Simulation summary

Crystal, Space group, Functional, Onset of direct absorption at 1 per μm [eV], Calculated onset above band gap [eV], Onset of direct absorption at 10 per μm [eV], Direct absorption at 589 nm [per μm], Efficiency of an ideal solar cell 0.5 μm thick by direct absorption [%]
monoclinic C15H18O2S, No. 4, r2SCAN+rVV10 shifted to the HSE06 gap, 4.33, 0.09, 4.60, 0.00, 0.0
tetragonal GaSb4F13, No. 82, r2SCAN shifted to the HSE06 gap, 5.91, 0.12, 5.97, 0.00, 0.0